DFT results

| Crystal | Case | Theory | Remark | Result |
|---|---|---|---|---|
| (0001) surface of ruthenium carrying 1.0 F per nm² on the terrace | etch step *RuO2 + *F → RuO2F(g) (the Ru is an adatom, and takes F from the terrace), surface area of 1.01 nm² per cell | r²SCAN+rVV10 | not checked against measurements; the open-shell product is less sure | reaction energy with the separated products as the final state 4.90 eV; product desorption energy 5.08 eV |
| amorphous Al2O3 surface with an OH density of 7.2 nm⁻² | reaction O-H* + Mo(NtBu)2(NMe2)2 → O-Mo(NtBu)2(NMe2)* + HNMe2 (Mo(NtBu)2(NMe2)2 = bis(tert-butylimido)bis(dimethylamido)molybdenum), A = 2.22 nm² per cell | ωB97M-V//r²SCAN+rVV10 | not checked against measurements; one patch of a glass that a learned potential made; the path is probably at a poor site; the slab has a lower form | reaction energy from the separated reactants to the adsorbed products -1.38 eV; ΔE, separated reactants → separated products -0.26 eV; desorption energy of the gaseous by-product 1.12 eV |
| C–C scission step star-C4* → CCC* + C* on the Mo (110) facet | star-C4: three bare carbon atoms around a fourth | rev-vdW-DF2 | not checked against measurements | energy of reaction with all species adsorbed separately -1.58 eV |
| reaction Ni(CH2CHCH)(Cp)* → Ni(Cp)* + CH2CHCH* on Ni/Si-terminated NiSi(111) | - | optB88-vdW//rev-vdW-DF2 | this method puts whole depositions too far uphill | energy of reaction with all species adsorbed separately -0.64 eV |